DD-PBE0 on HSE06 geometries gives F_i-Mn_Ga in wurtzite gallium nitride (space group P63mc) (charge -1, spin 2, about Cs symmetry, nucleus: Ga with 4 N at 1.89 to 1.96 Å, 3.23 Å from the atom with the most spin, mean of 2 alike) a ⁶⁹Ga quadrupole coupling constant of -11.2 MHz and a Voronoi spin population of the atom of 0.006 electrons. HSE06 predicts that V_O-C_O in beta-gallium oxide (space group C2/m) (charge -1, spin 1/2, on the O site with 3 Ga at a mean 1.91 Å and the O site with 4 Ga at a mean 2.01 Å, about Cs symmetry, nucleus: Ga with 3 O at 1.86 to 1.89 Å, with the most spin) (remark: this charge is never the stable one) has a ⁶⁹Ga quadrupole coupling constant of -7.94 MHz, a nuclear quadrupole coupling asymmetry η of 0.80, a Voronoi spin population of the atom of 0.531 electrons, a l = 0 projected spin population in the atom's PAW sphere of 0.164 electrons, a p-orbital spin population in the atom's PAW sphere of 0.137 electrons and a N_d↑ − N_d↓ in the atom's PAW sphere of 0.004 electrons.